With r2SCAN+D3(BJ), we obtain for an In dopant on a Sn site (next to 3 S and 3 Se) in ordered HfSnS₂.₅Se₁.₅ (space group P3m1, No. 156) (1/6 substitution) a calculated widest gap near the Fermi level of 0.769 eV and a calculated gap between filled and empty levels of 0.000 eV. Calculations on Ca₂MnTaO₆ (space group P2₁/m, No. 11) with PBEsol yield a density of states within about 0.4 eV of the Fermi level of 0.142 states/eV per atom, a spin polarisation near the Fermi level of 92.52 % and a largest spin moment on one atom of 3.369 μB. Calculations on a Cr dopant on a Sn site in chalcopyrite ZnSnP₂ (1/8 substitution) with r2SCAN+rVV10 yield a calculated widest gap near the Fermi level of 0.447 eV and a calculated gap between filled and empty levels of 0.447 eV. In experiments on ZnSnP2 (chalcopyrite, I-42d), the band gap is 1.45 eV (300 K, direct, undoped). Calculations on a Mg dopant on a Mn site in MnZnGa₂ (space group P4/mmm, No. 123) (1/8 substitution) with PBEsol yield a density of states within about 0.4 eV of the Fermi level of 0.337 states/eV per atom, a spin polarisation near the Fermi level of -0.12 %, a net spin moment of the cell of 3.705 μB and a largest spin moment on one atom of 3.098 μB. With MACE-MPA-0 (machine-learned potential), we obtain for the (010) surface of SnSeTe (space group Pnma) (4.0 Å film) a surface energy of 0.1 J/m2. Calculations on the (110) surface plane of Cs₃Au₂Br (space group P4/mmm, No. 123) (5.9 Å thin film) with r2SCAN yield an ionization potential of 4.0 eV. Calculations on the (001) surface plane of LuBiO₄ (space group P2₁/c, No. 14) (7.6 Å thin film) with TASK yield an ionization potential of 6.3 eV. With LDA, we obtain for Mo substituting for Ti (14-fold site) in Ti3SiC (space group Cmcm) (1 in 18) a density of states within about 0.4 eV of the Fermi level of 0.593 states/eV per atom.